DFT results

monoclinic In3 Mg8 (space group C2/m, monoclinic); r2SCAN meta-GGA; plasma frequency 6.80 eV; rms Fermi velocity 10.2 ×10⁵ m/s; resistivity times mean free path 11.5 ×10⁻¹⁶ Ω m²; lowest plasma frequency 6.42 eV; highest plasma frequency 7.06 eV; resistivity times mean free path along best axis 10.7 ×10⁻¹⁶ Ω m²
monoclinic Ca3 Ga4 Mg2 (space group C2/m, monoclinic); r2SCAN meta-GGA; field gradient Vzz (Mg) -1.02 ×10²¹ V/m²; field gradient's asymmetry (Mg) 0.38; quadrupole coupling size (Mg) 4.90 MHz; highest NQR line (Mg) 1.43 MHz
tetragonal Sb1 Sn3 Te4 (space group I4/mmm, tetragonal); r²SCAN+rVV10; plasma frequency 3.96 eV; rms Fermi velocity 7.57 ×10⁵ m/s; resistivity times mean free path 26.5 ×10⁻¹⁶ Ω m²; lowest plasma frequency 3.26 eV; highest plasma frequency 4.27 eV; resistivity times mean free path along best axis 24.5 ×10⁻¹⁶ Ω m²
C18H10Ca2CuO14 (space group P-1); r²SCAN+rVV10 shifted to the HSE06 gap; refractive index at 589 nm (at 12° from a) 1.59; refractive index at 589 nm (at 25° from c) 1.90; refractive index at 589 nm (at 11° from b) 1.92
orthorhombic Fe2 Ni3 Rh3 (space group Pmmm, orthorhombic); r2SCAN meta-GGA; mean Bader charge (Fe) 0.66 e; mean Bader charge (Ni) -0.01 e; mean Bader charge (Rh) -0.44 e
K3Ti2TaO8 (space group P-3m1); HSE06 hybrid DFT; calculated least direct gap 4.75 eV; calculated band gap with spin-orbit coupling 4.48 eV; calculated least direct gap with spin-orbit coupling 4.67 eV
ZrTi2Co (space group P4/mmm); r2SCAN meta-GGA; electrons per atom (filled shells, Zr 4d) 3.4; band centre from the Fermi level (filled shells, Zr 4d) -1.35 eV; electrons per atom (filled shells, Ti 3d) 2.9; band centre from the Fermi level (filled shells, Ti 3d) -1.59 eV; electrons per atom (filled shells, Co 3d) 7.8; band centre from the Fermi level (filled shells, Co 3d) -2.51 eV
Sr5In4 (space group C2/m); r2SCAN meta-GGA; reflectance (450 nm) 44 %; reflectance (550 nm) 53 %; reflectance (633 nm) 54 %; reflectance (650 nm) 55 %
monoclinic Br5 Hg2 K2 (space group C2/m, monoclinic); r²SCAN+rVV10; mean Bader basin volume (K) 22.4 Å³; mean Bader basin volume (Hg) 25.8 Å³; mean Bader basin volume (Br) 38.6 Å³
tetragonal Co3 Ga16 Zr4 (space group P4/mmm, tetragonal); r2SCAN meta-GGA; unscreened plasma energy of free electrons 3.30 eV; least unscreened plasma energy over polarisations 2.37 eV; lowest plasmon 15.38 eV; sunlight absorbed by an opaque piece 43 %; daylight through a 10 nm film 20 %; width of hyperbolic range 0.00 eV
monoclinic Ge1 Ni8 Rh2 (space group C2/m, monoclinic); r2SCAN meta-GGA; formation energy -0.05 eV per atom
orthorhombic Bi2 Ca1 Sr1 Zn1 (space group Cmc2_1, orthorhombic); r²SCAN+rVV10; volume 30.8 Å³ per atom
orthorhombic B1 C1 Nb2 (space group Cmcm, orthorhombic); r2SCAN meta-GGA; elastic constant (C44) 148 GPa; elastic constant (C55) 255 GPa; elastic constant (C66) 141 GPa
SmCuPb (space group P63/mmc); HSE06 hybrid DFT (remark: 4f levels left out); calculated band gap 0.00 eV
orthorhombic Cr1 Ga1 Ni1 O4 (space group Imma, orthorhombic); r²SCAN+U; gap slope with pressure 6.9 meV/GPa; calculated gap slope with log volume -1.49 eV; calculated least direct gap slope with log volume -1.99 eV; log moment slope with log volume 0.13; hydrostatic bulk modulus 214 GPa
monoclinic C2H6KO6P (space group P2_1/c, monoclinic); r²SCAN+rVV10; volume 10.2 Å³ per atom
trigonal O6 Ru1 Sr1 Te1 (space group P312, trigonal); r2SCAN meta-GGA; distance to the next valence band of its spin 0.66 eV
triclinic C8H8INO4S (space group P-1, triclinic); r²SCAN+rVV10; mean Bader charge (C) 0.20 e; mean Bader charge (H) 0.22 e; mean Bader charge (O) -1.32 e; mean Bader charge (N) -1.45 e; mean Bader charge (S) 3.22 e; mean Bader charge (I) 0.16 e
Y2InNpO8 (space group Cmmm); r2SCAN meta-GGA; mean Bader basin volume (Y) 12.6 Å³; mean Bader basin volume (In) 13.0 Å³; mean Bader basin volume (Np) 13.2 Å³; mean Bader basin volume (O) 15.0 Å³
matlockite-type barium fluorochloride; r2SCAN meta-GGA; energy above hull 0.0 meV/atom; cohesive energy 5.04 eV/atom; density 4.53 g/cm³ [experiment: density 4.51 g/cm³ (tetragonal, 291 K)]
Cs3CuMn2Cl9 (space group C2/m); r²SCAN+U+rVV10; electron density of states mass 0.91 m_e; effective density of conduction states at 300 K 2.2e+19 per cm³; distance to the next conduction band of its spin 3.55 eV; hole mass 1.7 m_e; hole density of states mass 4.1 m_e; effective density of valence states at 300 K 2.1e+20 per cm³
MgRu4Sn6 (space group I-42m); r2SCAN meta-GGA; mean Bader charge (Mg) 1.55 e; mean Bader charge (Ru) -0.86 e; mean Bader charge (Sn) 0.32 e
orthorhombic Bi2 K2 Pd1 (space group Cmcm, orthorhombic); r²SCAN+rVV10; volume 33.3 Å³ per atom
monoclinic MnSO3·3H2O; r²SCAN+U+rVV10; log moment slope with log volume 0.01; hydrostatic bulk modulus 48.5 GPa